Simulation summary

We ran HSE06 on a nearest-neighbor Hᵢ–La_Hf pair in monoclinic HfO₂ (charge -1, spin 1/2, about C1 symmetry, nucleus: Hf with 7 O at 2.07 to 2.27 Å, 3.15 Å from the atom with the most spin) (remark: hardly checked against measurements for such a metal; this charge is never the stable one; the orbital term is left out, and may be large; the isotropic part lacks core polarization) and found that its isotropic component of the ¹⁷⁷Hf hyperfine tensor is -19.9 MHz and its ¹⁷⁷Hf dipolar HFC A_dip (A∥ = A_iso + 2A_dip) is 6.60 MHz.